Si, germanium-tellurium pair (Ge_Si–Te_Si), charge +2, atom: Te with 3 Si at 2.61 to 2.62 Å and 1 Ge at 2.69 Å, part of the defect by PBEsol ΔSCF on r2SCAN geometries (remark: such values missed their lab check, which had only other elements; one k-point can split like atoms by about 0.3 eV; less sure, as charge may have moved towards the hole) -> Te 3d BE shift referenced to the tellurium-on-silicon defect with charge +2 -0.08 eV